First-principles data

Formula & Space group & Case & Functional & Remark & Result & experiment \\
\hline
cobalt monosilicide & P6₃/mmc & - & revPBE & - & mean density of states in a window of roughly ±0.2 eV centred on E_F 0.899 states/eV per atom; relative energy E_rel (reference: P213 structure) 669.1 meV/atom & - \\
VTiSi₄ & F222 & at 6 GPa & r2SCAN & - & mean density of states in a window of roughly ±0.2 eV centred on E_F 0.301 states/eV per atom & - \\
TiNiLa₂O₆ & P4/mmm & - & PBEsol & - & mean density of states in a window of roughly ±0.2 eV centred on E_F 0.182 states/eV per atom; spin polarization ratio near the Fermi energy 5.62 % & - \\
NbTiSi₂ & Pmm2 & - & PBEsol & - & mean density of states in a window of roughly ±0.2 eV centred on E_F 0.584 states/eV per atom & - \\
TaNbC₂ & P4/mmm & same cell size and shape as VTaC₂ & PBE & - & mean density of states in a window of roughly ±0.2 eV centred on E_F 0.311 states/eV per atom; avg. Fermi velocity v_F 9.056 10⁵ m/s & - \\
NiGe & Pmmn & - & r2SCAN & - & mean density of states in a window of roughly ±0.2 eV centred on E_F 0.303 states/eV per atom; avg. Fermi velocity v_F 5.998 10⁵ m/s & - \\
CuNiCo & C2 & - & r2SCAN+rVV10 & - & mean density of states in a window of roughly ±0.2 eV centred on E_F 0.900 states/eV per atom; spin polarization ratio near the Fermi energy -67.87 %; max. atomic spin moment m_s 1.962 μ_B & - \\
V₂NaS₄ & P2/m & same cell size and shape as NaCr₂S₄ & PBEsol & - & mean density of states in a window of roughly ±0.2 eV centred on E_F 0.920 states/eV per atom; spin polarization ratio near the Fermi energy 92.32 %; max. atomic spin moment m_s 1.578 μ_B & - \\
face-centered cubic gold & - & - & PBE & - & mean density of states in a window of roughly ±0.2 eV centred on E_F 0.285 states/eV per atom; avg. Fermi velocity v_F 13.37 10⁵ m/s; orientationally averaged unscreened plasma frequency 8.908 eV; orientation-averaged ρλ product 8.432 10⁻¹⁶ Ω m² & plasma energy = 9.03 eV \\
NiTiGeSi & Pm & +3% uniaxial strain parallel to [100] & TPSS & - & mean density of states in a window of roughly ±0.2 eV centred on E_F 0.565 states/eV per atom & - \\
TiTaAl2 & Pmmm & at 3 GPa & r2SCAN+rVV10 & - & mean density of states in a window of roughly ±0.2 eV centred on E_F 0.548 states/eV per atom; avg. Fermi velocity v_F 4.719 10⁵ m/s & - \\
yttrium monotelluride & P6₃/mmc & - & PBEsol & - & mean density of states in a window of roughly ±0.2 eV centred on E_F 0.731 states/eV per atom; avg. Fermi velocity v_F 3.959 10⁵ m/s & - \\
PbCdLi₂ & F-43m & - & PBE & - & mean density of states in a window of roughly ±0.2 eV centred on E_F 0.172 states/eV per atom & - \\
WMnF₆ & R-3 & +1.6% (0001) biaxial strain & PBE & - & mean density of states in a window of roughly ±0.2 eV centred on E_F 0.816 states/eV per atom; spin polarization ratio near the Fermi energy -100 %; max. atomic spin moment m_s 4.518 μ_B & - \\
B1 indium(III) antimonide & - & - & PBEsol & - & mean density of states in a window of roughly ±0.2 eV centred on E_F 0.620 states/eV per atom; avg. Fermi velocity v_F 10.19 10⁵ m/s & - \\
Ta₂TiSi₆ & C222 & -2% uniaxial strain parallel to [010] & LDA & - & mean density of states in a window of roughly ±0.2 eV centred on E_F 0.223 states/eV per atom; elastic strain energy 6.877 meV/atom; applied uniaxial stress (σ > 0 for tension) -8.234 GPa & - \\
RhMgP₂ & R3m & - & revPBE & - & mean density of states in a window of roughly ±0.2 eV centred on E_F 0.535 states/eV per atom; avg. Fermi velocity v_F 4.818 10⁵ m/s & - \\
Sn₃Si₅ & P3m1 & - & LDA & - & mean density of states in a window of roughly ±0.2 eV centred on E_F 0.074 states/eV per atom & - \\
RuCo & P4/mmm & - & r2SCAN & - & mean density of states in a window of roughly ±0.2 eV centred on E_F 1.197 states/eV per atom; avg. Fermi velocity v_F 4.064 10⁵ m/s; spin polarization ratio near the Fermi energy -16.18 %; max. atomic spin moment m_s 1.385 μ_B & - \\
NiCoFe & P3m1 & +3.6% [0001]/[1-100] shear strain & PBEsol & - & mean density of states in a window of roughly ±0.2 eV centred on E_F 1.215 states/eV per atom; avg. Fermi velocity v_F 2.455 10⁵ m/s; spin polarization ratio near the Fermi energy -70.30 %; max. atomic spin moment m_s 2.511 μ_B & - \\
Sn₃Au & I4/mmm & same cell size and shape as AuIn₃ & PW91 & - & mean density of states in a window of roughly ±0.2 eV centred on E_F 0.419 states/eV per atom; avg. Fermi velocity v_F 11.68 10⁵ m/s & - \\
SnVS₄ & P2/m & -0.8% uniaxial strain parallel to [001] & r2SCAN & - & mean density of states in a window of roughly ±0.2 eV centred on E_F 0.450 states/eV per atom; spin polarization ratio near the Fermi energy 75.79 %; max. atomic spin moment m_s 1.205 μ_B & - \\
rhombohedral elemental bismuth & - & +1.5% uniaxial strain parallel to [1-100] & AM05 & doubtful & mean density of states in a window of roughly ±0.2 eV centred on E_F 0.071 states/eV per atom & - \\
Cu₆PtRh & P-6m2 & - & PBE & - & mean density of states in a window of roughly ±0.2 eV centred on E_F 0.590 states/eV per atom & - \\